First-principles data

Crystal  System  Method  Remark  Result
gaseous SiH3(NsBu2)  name: (di-sec-butylamino)silane (DSBAS)  G0W0@ωB97X-D3(BJ)//ωB97X-D3(BJ)  -  binding energy of occupied level 1 (counted from the highest, with levels of like energy grouped) 8.3 eV; binding energy of occupied level 2 (counted from the highest, with levels of like energy grouped) 11.1 eV; binding energy of occupied level 3 (counted from the highest, with levels of like energy grouped) 11.7 eV; binding energy of occupied level 4 (counted from the highest, with levels of like energy grouped) 12.1 eV; binding energy of occupied level 5 (counted from the highest, with levels of like energy grouped) 12.4 eV; binding energy of occupied level 6 (counted from the highest, with levels of like energy grouped) 12.6 eV
gaseous SbMe2(SMe)  name: (methanethiolato)dimethylantimony  G0W0@ωB97X-D3(BJ)//ωB97X-D3(BJ)  -  binding energy of occupied level 1 (counted from the highest, with levels of like energy grouped) 8.6 eV
gaseous Ge(OMe)3  name: trimethoxogermanium  G0W0@ωB97X-D3(BJ)//ωB97X-D3(BJ)  not checked against measurements  binding energy of occupied level 1 (counted from the highest, with levels of like energy grouped) 8.6 eV; binding energy of occupied level 2 (counted from the highest, with levels of like energy grouped) 10.5 eV; binding energy of occupied level 3 (counted from the highest, with levels of like energy grouped) 10.7 eV; binding energy of occupied level 4 (counted from the highest, with levels of like energy grouped) 11.2 eV; binding energy of occupied level 5 (counted from the highest, with levels of like energy grouped) 11.4 eV; binding energy of occupied level 6 (counted from the highest, with levels of like energy grouped) 11.6 eV
gaseous SiCl2(OtBu)  name: (tert-butoxo)dichlorosilicon  G0W0@ωB97X-D3(BJ)//ωB97X-D3(BJ)  not checked against measurements  binding energy of occupied level 1 (counted from the highest, with levels of like energy grouped) 8.7 eV; binding energy of occupied level 2 (counted from the highest, with levels of like energy grouped) 11.1 eV; binding energy of occupied level 3 (counted from the highest, with levels of like energy grouped) 11.2 eV; binding energy of occupied level 4 (counted from the highest, with levels of like energy grouped) 11.5 eV; binding energy of occupied level 5 (counted from the highest, with levels of like energy grouped) 11.8 eV; binding energy of occupied level 6 (counted from the highest, with levels of like energy grouped) 11.8 eV